Relaxed structures from a DFT study of B on Mg's site in MgZnO2 (Pmc21)

They can include metastable forms and reference structures, such as a clean host or a free molecule. Learned potentials proposed many of the starting structures, and made any amorphous part.

A periodic cell (BMg15O32Zn16, charge +1), relaxed in r2SCAN with forces of up to 0.18 eV/Å left:
64
Lattice="-6.5291 5.614 5.1527 -6.5291 5.614 -5.1527 -6.5291 -5.614 5.1527" pbc="T T T"
Mg -6.526 4.731 -2.657
Mg -9.797 4.658 -2.556
O -8.123 3.788 -2.018
O -4.928 3.789 -2.018
O -9.756 6.555 -2.003
Mg -9.875 0.934 -0.009
Mg -3.178 0.934 -0.008
Mg -6.527 0.98 0.012
Zn -11.503 3.693 -0.007
Zn -8.143 3.768 -0.01
Zn -4.91 3.767 -0.01
Mg -9.803 6.58 0
Zn -11.412 9.432 -0.014
O -11.781 1.642 0.45
O -13.055 10.718 0.466
O -8.223 1.869 0.566
O -4.829 1.868 0.565
O -13.055 4.712 0.631
O -9.851 4.655 0.564
O -11.439 7.546 0.576
O -6.526 4.714 0.696
Mg -6.525 -0.947 2.544
Zn -14.625 1.83 2.537
Zn -11.485 1.83 2.537
Mg -9.809 4.645 2.55
Mg -9.783 -0.955 2.597
Zn -8.167 1.888 2.564
Zn -4.885 1.888 2.563
Mg -13.056 4.665 2.609
Zn -14.684 7.5 2.584
Zn -11.427 7.5 2.584
Mg -6.526 4.701 2.681
O -14.685 3.703 3.135
O -11.426 3.702 3.135
O -8.142 -1.868 3.174
O -4.91 -1.868 3.174
O -13.055 0.911 3.233
O -9.824 0.942 3.151
O -6.526 0.927 3.156
O -8.165 3.775 3.169
O -4.887 3.775 3.168
O -16.319 6.519 3.173
O -13.055 6.542 3.186
O -9.791 6.519 3.174
B -6.526 -4.67 5.112
Zn -8.079 -1.92 5.146
Mg -6.526 0.979 5.142
Zn -14.689 3.713 5.149
Zn -11.422 3.713 5.149
Zn -8.167 3.82 5.139
Mg -13.056 0.945 5.172
Mg -9.778 0.967 5.153
O -7.8 -3.971 5.602
O -9.731 -0.958 5.716
O -8.142 1.934 5.729
O -13.055 4.692 5.72
O -14.678 1.83 5.816
O -11.433 1.83 5.816
O -16.305 4.698 5.773
O -9.806 4.697 5.772
Mg -9.772 -0.969 7.702
Zn -14.677 1.859 7.8
Zn -11.436 1.857 7.8
O -13.055 0.932 8.74

A periodic cell (BMg15O32Zn16, charge -1), relaxed in r2SCAN with forces of up to 0.51 eV/Å left:
64
Lattice="-6.5291 5.614 5.1527 -6.5291 5.614 -5.1527 -6.5291 -5.614 5.1527" pbc="T T T"
O -6.523 5.162 -4.487
Mg -9.807 4.646 -2.557
Mg -6.525 4.716 -2.448
O -8.159 3.76 -2.029
O -4.887 3.762 -2.038
O -9.797 6.52 -1.991
Mg -9.927 0.947 -0.011
Mg -6.529 0.988 0.041
Mg -3.118 0.953 0.023
Zn -11.517 3.668 0.016
Zn -8.202 3.719 -0.031
Zn -4.855 3.713 -0.036
Mg -9.854 6.549 -0.012
Zn -11.431 9.41 0.02
O -11.835 1.638 0.372
B -13.055 0.947 0.494
O -6.527 4.559 0.545
O -8.257 1.834 0.576
O -4.805 1.832 0.575
O -13.058 4.715 0.63
O -9.863 4.651 0.588
O -11.458 7.523 0.586
Mg -6.528 4.609 2.524
Mg -9.768 -0.959 2.594
Mg -6.528 -0.968 2.574
Zn -8.162 1.871 2.567
Zn -4.892 1.878 2.562
Mg -13.057 4.705 2.598
Mg -9.776 4.673 2.564
Zn -14.684 7.479 2.591
Zn -11.419 7.473 2.592
Zn -14.661 1.852 2.805
Zn -11.445 1.858 3.041
O -14.681 3.76 3.137
O -11.421 3.788 3.147
O -8.15 -1.875 3.199
O -4.904 -1.876 3.182
O -9.769 0.901 3.209
O -6.524 0.909 3.16
O -8.152 3.758 3.192
O -4.906 3.761 3.198
O -16.332 6.529 3.171
O -9.773 6.534 3.207
O -13.055 6.555 3.222
O -13.074 0.91 3.406
Mg -6.524 0.967 5.13
Zn -8.088 -1.919 5.174
Mg -9.718 0.923 5.196
Zn -14.714 3.793 5.151
Zn -11.404 3.817 5.177
Zn -8.164 3.788 5.161
Mg -13.072 0.932 5.48
O -11.337 1.904 5.64
O -7.763 -3.98 5.695
O -14.791 1.907 5.66
O -8.113 1.915 5.742
O -9.737 -0.974 5.762
O -16.35 4.729 5.783
O -13.065 4.714 5.761
O -9.755 4.723 5.787
Mg -9.8 -0.961 7.732
O -13.074 0.906 7.72
Zn -14.729 1.892 7.673
Zn -11.419 1.875 7.708

A periodic cell (BMg39O80Zn40, charge +1), relaxed in r2SCAN:
160
Lattice="13.0582 0 0 6.5291 5.614 -10.3053 6.5291 11.228 5.1527" pbc="T T T"
Mg 6.529 4.737 -7.779
Mg 9.798 4.653 -7.71
Mg 13.059 4.652 -7.711
Mg 16.319 4.652 -7.711
Zn 8.094 7.455 -7.747
Zn 11.419 7.491 -7.734
Zn 14.695 7.492 -7.735
Zn 18.019 7.456 -7.747
Mg 9.785 10.261 -7.728
Mg 13.056 10.276 -7.723
Mg 16.328 10.263 -7.726
Mg 19.586 10.275 -7.71
O 9.753 6.55 -7.172
O 16.361 6.549 -7.173
O 17.958 9.328 -7.174
O 21.213 9.328 -7.175
O 6.528 6.535 -7.053
O 13.057 6.538 -7.141
O 11.422 9.369 -7.141
O 14.691 9.37 -7.142
O 16.316 12.139 -7.124
O 19.586 12.142 -7.12
O 22.853 12.138 -7.126
O 13.055 12.152 -7.121
Zn 4.913 3.748 -5.165
Zn 8.146 3.747 -5.166
Mg 9.787 6.574 -5.174
Mg 13.057 6.574 -5.161
Mg 16.327 6.575 -5.175
Zn 8.173 9.358 -5.158
Zn 17.941 9.359 -5.157
Zn 11.43 3.723 -5.12
Zn 14.685 3.724 -5.12
Mg 6.528 6.576 -5.091
Zn 11.423 9.365 -5.146
Zn 14.685 9.365 -5.146
Mg 13.059 12.209 -5.149
Mg 16.307 12.213 -5.148
Mg 19.588 12.191 -5.15
Mg 22.869 12.213 -5.149
Zn 14.694 15.044 -5.149
Zn 17.959 14.979 -5.141
Zn 21.216 14.98 -5.144
Zn 24.486 15.044 -5.149
O 13.059 16.329 -4.664
O 9.793 4.693 -4.569
O 16.323 4.694 -4.57
O 11.421 7.476 -4.577
O 14.693 7.476 -4.578
O 17.941 7.486 -4.551
O 13.055 10.333 -4.551
O 19.587 10.306 -4.574
O 17.953 13.096 -4.557
O 21.224 13.097 -4.558
O 11.45 13.168 -4.562
O 14.669 13.167 -4.562
O 6.529 4.693 -4.534
O 13.057 4.698 -4.548
O 8.173 7.486 -4.55
O 9.793 10.333 -4.548
O 16.319 10.331 -4.549
O 16.319 15.93 -4.524
O 19.588 15.927 -4.531
O 22.857 15.928 -4.525
Zn 4.896 1.863 -2.56
Zn 8.167 1.863 -2.561
Mg 6.528 4.648 -2.564
Mg 9.795 4.65 -2.587
Mg 16.318 4.649 -2.588
Mg 13.056 4.667 -2.584
Zn 8.169 7.487 -2.557
Zn 11.419 7.484 -2.58
Zn 14.689 7.484 -2.581
Zn 17.94 7.485 -2.559
Mg 9.789 10.28 -2.564
Mg 13.058 10.274 -2.573
Mg 16.326 10.28 -2.565
Mg 19.587 10.26 -2.598
Zn 11.438 13.108 -2.557
Zn 14.691 13.108 -2.557
Zn 17.961 13.096 -2.572
Zn 21.227 13.096 -2.573
Zn 14.67 1.849 -2.504
Zn 11.447 1.851 -2.502
O 4.888 3.748 -1.984
O 8.169 3.747 -1.984
O 11.438 3.735 -1.977
O 14.675 3.734 -1.978
O 6.526 6.529 -1.974
O 9.798 6.515 -1.966
O 13.055 6.527 -1.971
O 16.312 6.514 -1.967
O 8.155 9.373 -1.967
O 11.423 9.365 -1.99
O 14.693 9.365 -1.99
O 17.961 9.373 -1.969
O 13.064 12.148 -1.968
O 19.592 12.134 -1.976
O 9.801 12.16 -1.955
O 16.325 12.16 -1.956
O 11.46 15.011 -2.023
O 14.658 15.011 -2.024
O 17.955 14.973 -1.96
O 21.221 14.973 -1.96
O 13.059 0.918 -1.558
Mg 3.175 0.933 0.012
Mg 9.885 0.931 0.012
B 13.059 0.94 -0.028
Mg 6.53 0.962 0.022
Zn 4.889 3.735 -0.002
Zn 8.172 3.735 -0.001
Zn 11.49 3.689 -0.005
Zn 14.618 3.69 -0.006
Mg 9.805 6.537 0.009
Mg 16.31 6.535 0.007
Mg 6.528 6.559 0.001
Mg 13.057 6.568 0.003
Zn 8.146 9.355 0.027
Zn 11.428 9.351 0.004
Zn 14.695 9.351 0.003
Zn 17.972 9.357 0.023
Mg 9.784 12.185 0.025
Mg 13.061 12.182 0.01
Mg 16.337 12.185 0.024
Mg 19.589 12.165 -0.015
O 1.273 1.65 0.461
O 11.786 1.649 0.461
O 4.834 1.842 0.576
O 8.226 1.842 0.576
O 3.205 4.622 0.595
O 9.851 4.626 0.598
O 6.53 4.677 0.602
O 13.055 4.682 0.621
O 8.168 7.458 0.595
O 11.425 7.466 0.597
O 14.691 7.465 0.595
O 17.947 7.459 0.592
O 9.791 10.306 0.61
O 13.061 10.305 0.609
O 16.329 10.307 0.61
O 11.422 13.094 0.596
O 14.699 13.095 0.595
O 19.588 10.333 0.696
O 17.991 13.064 0.669
O 21.188 13.064 0.668
Zn 4.895 7.489 2.581
Zn 8.157 7.489 2.584
Zn 11.425 7.485 2.586
Zn 14.688 7.484 2.583
Mg 9.799 10.265 2.576
Mg 13.058 10.273 2.584
Mg 16.318 10.266 2.575
Mg 6.529 10.307 2.675
O 8.158 9.381 3.189
O 11.425 9.368 3.176
O 14.692 9.367 3.174
O 17.958 9.38 3.189
O 9.774 12.136 3.202
O 13.06 12.147 3.198
O 16.344 12.135 3.202

A periodic cell (BMg15O32Zn16, charge +1), relaxed in HSE06:
64
Lattice="-6.5291 5.614 5.1527 -6.5291 5.614 -5.1527 -6.5291 -5.614 5.1527" pbc="T T T"
Mg -6.526 4.733 -2.652
Mg -9.801 4.657 -2.559
O -8.126 3.79 -2.018
O -4.926 3.789 -2.018
O -9.757 6.555 -2.003
Mg -9.869 0.93 -0.01
Mg -3.183 0.93 -0.01
Mg -6.526 0.977 0.009
Zn -11.501 3.702 -0.01
Zn -8.144 3.763 -0.01
Zn -4.908 3.763 -0.01
Mg -9.802 6.579 0.002
Zn -11.406 9.426 -0.017
O -11.785 1.648 0.453
O -13.056 10.714 0.46
O -8.222 1.87 0.571
O -4.831 1.87 0.571
O -13.055 4.71 0.622
O -9.848 4.653 0.562
O -11.439 7.546 0.579
O -6.526 4.709 0.689
Mg -6.526 -0.944 2.543
Zn -14.626 1.831 2.545
Zn -11.484 1.831 2.545
Mg -9.812 4.645 2.548
Mg -9.781 -0.956 2.594
Zn -8.169 1.89 2.565
Zn -4.883 1.89 2.565
Mg -13.055 4.667 2.603
Zn -14.683 7.503 2.585
Zn -11.427 7.502 2.586
Mg -6.526 4.693 2.676
O -9.824 0.941 3.15
O -14.682 3.702 3.137
O -11.428 3.702 3.137
O -8.14 -1.871 3.176
O -4.912 -1.871 3.177
O -13.055 0.915 3.236
O -6.526 0.932 3.153
O -8.167 3.776 3.172
O -4.885 3.775 3.172
O -16.32 6.521 3.173
O -13.055 6.544 3.182
O -9.79 6.521 3.173
B -6.526 -4.672 5.11
Zn -8.08 -1.913 5.142
Mg -6.526 0.98 5.141
Zn -8.174 3.812 5.136
Mg -13.055 0.944 5.179
Mg -9.78 0.965 5.155
Zn -14.687 3.714 5.151
Zn -11.423 3.714 5.151
O -7.797 -3.966 5.606
O -9.733 -0.961 5.715
O -8.142 1.932 5.731
O -13.055 4.69 5.72
O -14.677 1.833 5.818
O -11.434 1.834 5.819
O -16.308 4.694 5.768
O -9.803 4.694 5.768
Mg -9.769 -0.969 7.7
Zn -14.681 1.861 7.8
Zn -11.43 1.861 7.801
O -13.055 0.929 8.737

A periodic cell (BMg15O32Zn16, net moment 1 μB), relaxed in HSE06 with forces of up to 0.10 eV/Å left:
64
Lattice="-6.5291 5.614 5.1527 -6.5291 5.614 -5.1527 -6.5291 -5.614 5.1527" pbc="T T T"
O -6.529 5.109 -4.686
Mg -6.53 4.738 -2.653
Mg -9.802 4.66 -2.556
O -8.128 3.79 -2.02
O -4.931 3.791 -2.02
O -9.761 6.554 -2
Mg -9.875 0.935 -0.007
Mg -3.184 0.934 -0.008
Mg -6.53 0.979 0.009
Zn -11.501 3.702 -0.007
Zn -8.148 3.769 -0.009
Zn -4.911 3.769 -0.009
Mg -9.802 6.582 0.002
Zn -11.412 9.428 -0.012
O -11.791 1.649 0.451
O -8.224 1.872 0.568
O -4.835 1.872 0.567
O -13.057 4.716 0.622
O -9.849 4.662 0.565
O -11.441 7.544 0.577
O -6.529 4.716 0.693
Mg -6.529 -0.943 2.548
Zn -14.63 1.834 2.543
Zn -11.487 1.834 2.542
Mg -9.813 4.648 2.549
Mg -9.785 -0.954 2.596
Zn -8.173 1.889 2.565
Zn -4.886 1.89 2.564
Mg -13.059 4.669 2.6
Zn -14.687 7.502 2.586
Zn -11.43 7.502 2.585
Mg -6.529 4.696 2.678
O -14.685 3.708 3.137
O -11.432 3.708 3.137
O -8.145 -1.869 3.175
O -4.914 -1.869 3.175
O -13.058 0.917 3.239
O -9.827 0.94 3.153
O -6.529 0.931 3.155
O -8.171 3.776 3.174
O -4.888 3.776 3.174
O -16.324 6.521 3.176
O -13.058 6.543 3.184
O -9.793 6.522 3.176
B -6.531 -4.671 5.114
Zn -8.086 -1.911 5.146
Mg -6.53 0.983 5.14
Zn -8.176 3.815 5.141
Mg -13.059 0.948 5.181
Mg -9.785 0.967 5.155
Zn -14.691 3.721 5.15
Zn -11.427 3.721 5.151
O -7.799 -3.963 5.606
O -9.739 -0.953 5.718
O -8.147 1.931 5.731
O -13.059 4.698 5.726
O -14.68 1.841 5.817
O -11.436 1.84 5.815
O -16.312 4.7 5.771
O -9.806 4.7 5.772
Mg -9.774 -0.966 7.701
Zn -14.679 1.859 7.801
Zn -11.437 1.859 7.8
O -13.058 0.924 8.741

A periodic cell (BMg15O32Zn16, charge +1), relaxed in DD-RSH-CAM:
64
Lattice="-6.5291 5.614 5.1527 -6.5291 5.614 -5.1527 -6.5291 -5.614 5.1527" pbc="T T T"
Mg -9.802 4.665 -2.56
Mg -6.526 4.748 -2.642
O -8.127 3.794 -2.027
O -4.925 3.793 -2.027
O -9.756 6.554 -1.996
Mg -9.862 0.913 -0.013
Mg -3.191 0.913 -0.013
Mg -6.526 0.961 0.004
Zn -11.502 3.715 -0.016
Zn -8.147 3.763 -0.013
Zn -4.905 3.763 -0.013
Mg -9.799 6.571 0.005
Zn -11.401 9.426 -0.023
O -11.788 1.649 0.449
O -13.056 10.717 0.463
O -8.219 1.865 0.565
O -4.834 1.866 0.565
O -13.055 4.712 0.624
O -9.845 4.652 0.571
O -11.439 7.542 0.572
O -6.526 4.707 0.69
Mg -6.526 -0.935 2.549
Mg -9.78 -0.948 2.593
Zn -14.624 1.828 2.554
Zn -11.487 1.828 2.554
Zn -8.171 1.887 2.564
Zn -4.881 1.887 2.564
Mg -13.055 4.676 2.599
Mg -9.815 4.653 2.551
Zn -14.683 7.501 2.582
Zn -11.428 7.5 2.583
Mg -6.526 4.687 2.673
O -14.679 3.706 3.131
O -11.431 3.706 3.131
O -8.14 -1.868 3.17
O -4.912 -1.867 3.17
O -13.055 0.918 3.245
O -9.825 0.94 3.156
O -6.526 0.936 3.157
O -8.169 3.779 3.165
O -4.882 3.778 3.165
O -16.32 6.523 3.179
O -13.056 6.545 3.184
O -9.79 6.523 3.179
B -6.526 -4.677 5.111
Zn -8.079 -1.9 5.136
Mg -6.526 0.974 5.14
Zn -8.179 3.813 5.13
Mg -13.055 0.936 5.182
Mg -9.783 0.957 5.158
Zn -14.686 3.719 5.151
Zn -11.424 3.719 5.152
O -7.793 -3.965 5.602
O -9.736 -0.962 5.724
O -8.143 1.927 5.724
O -13.055 4.687 5.732
O -14.674 1.832 5.815
O -11.436 1.832 5.816
O -16.31 4.69 5.772
O -9.8 4.69 5.772
Mg -9.766 -0.96 7.704
Zn -14.684 1.861 7.803
Zn -11.426 1.861 7.804
O -13.055 0.921 8.744

A periodic cell (BMg15O32Zn16, net moment 1 μB), relaxed in DD-RSH-CAM with forces of up to 0.10 eV/Å left:
64
Lattice="-6.5291 5.614 5.1527 -6.5291 5.614 -5.1527 -6.5291 -5.614 5.1527" pbc="T T T"
O -6.529 5.113 -4.684
Mg -9.803 4.668 -2.558
Mg -6.53 4.752 -2.644
O -8.129 3.795 -2.028
O -4.93 3.796 -2.029
O -9.761 6.553 -1.994
Mg -9.869 0.919 -0.011
Mg -3.191 0.917 -0.012
Mg -6.53 0.963 0.004
Zn -11.502 3.714 -0.013
Zn -8.15 3.767 -0.011
Zn -4.908 3.767 -0.011
Mg -9.799 6.574 0.004
Zn -11.407 9.428 -0.018
O -11.794 1.649 0.448
O -8.221 1.866 0.564
O -4.838 1.866 0.563
O -13.057 4.717 0.623
O -9.846 4.662 0.574
O -11.44 7.539 0.571
O -6.529 4.714 0.693
Mg -9.785 -0.945 2.594
Mg -6.529 -0.933 2.552
Zn -14.628 1.831 2.552
Zn -11.489 1.831 2.552
Zn -8.175 1.887 2.564
Zn -4.883 1.888 2.564
Mg -13.059 4.678 2.597
Mg -9.816 4.656 2.552
Zn -14.687 7.501 2.583
Zn -11.431 7.502 2.583
Mg -6.53 4.689 2.675
O -14.682 3.712 3.132
O -11.435 3.712 3.131
O -8.145 -1.864 3.169
O -4.914 -1.865 3.169
O -13.058 0.92 3.248
O -9.827 0.939 3.159
O -6.529 0.936 3.159
O -8.173 3.779 3.168
O -4.886 3.779 3.168
O -16.325 6.523 3.181
O -13.058 6.545 3.185
O -9.793 6.524 3.181
B -6.531 -4.675 5.115
Zn -8.085 -1.898 5.14
Mg -6.53 0.977 5.139
Zn -8.181 3.815 5.135
Mg -13.059 0.94 5.184
Mg -9.787 0.959 5.157
Zn -14.69 3.725 5.152
Zn -11.428 3.724 5.152
O -7.796 -3.962 5.602
O -9.742 -0.953 5.727
O -8.148 1.926 5.725
O -13.059 4.694 5.737
O -14.677 1.838 5.815
O -11.439 1.838 5.814
O -16.315 4.696 5.775
O -9.803 4.696 5.775
Mg -9.771 -0.958 7.704
Zn -14.683 1.861 7.805
Zn -11.433 1.86 7.804
O -13.059 0.916 8.746
